Calculated properties

| Formula | Symmetry | Case | Method | Result |
|---|---|---|---|---|
| AgO$_4$Ru | C2/c, #15 | $\mathrm{Va_{O}}$[0] defect (site 2 of 2), supercell of 24 atoms | r2SCAN | near-Fermi-level density of states (DOS, window half-width ≈ 0.4 eV) 0.526 states/eV per atom |
| CaHfPd$_6$ | P4/mmm, #123 | $\mathrm{Na_{Ca}}$ defect, 1/4 substitution | HISS | near-Fermi-level density of states (DOS, window half-width ≈ 0.4 eV) 0.255 states/eV per atom |
| B$_4$InSb$_5$ | Cm, #8 | $\mathrm{In_{Sb}}$[0] defect (next to 3 B), supercell of 30 atoms | PBEsol | near-Fermi-level density of states (DOS, window half-width ≈ 0.4 eV) 0.149 states/eV per atom |
| Ge$_3$Ti$_5$ | P$\bar{3}$1m, #162 | - | vdW-DF3-opt1 | near-Fermi-level density of states (DOS, window half-width ≈ 0.4 eV) 0.775 states/eV per atom |
| Al$_2$Mo | Cmcm, #63 | $\mathrm{O_{i}}$[0] defect, supercell of 36 atoms | LDA | near-Fermi-level density of states (DOS, window half-width ≈ 0.4 eV) 0.336 states/eV per atom |
| Ba$_5$BiGe$_2$ | Fmmm, #69 | $\mathrm{As_{Ge}}$ defect, 1/8 substitution | r2SCAN+SOC | near-Fermi-level density of states (DOS, window half-width ≈ 0.4 eV) 0.393 states/eV per atom |
| Sb$_2$VZr$_6$ | P$\bar{6}$2m, #189 | - | r2SCAN | near-Fermi-level density of states (DOS, window half-width ≈ 0.4 eV) 0.809 states/eV per atom; shear modulus (VRH average) 39.30 GPa; E$_{VRH}$ 105.5 GPa; elastic stiffness constant C$_{11}$ 159.3 GPa; elastic stiffness constant C$_{12}$ 119.5 GPa; elastic stiffness constant C$_{13}$ 78.80 GPa |
| Ta3Mo2 | R-3m | Ti substituting for Ta (next to 7 Mo and 7 Ta), 1 in 21 | PBEsol | near-Fermi-level density of states (DOS, window half-width ≈ 0.4 eV) 0.785 states/eV per atom |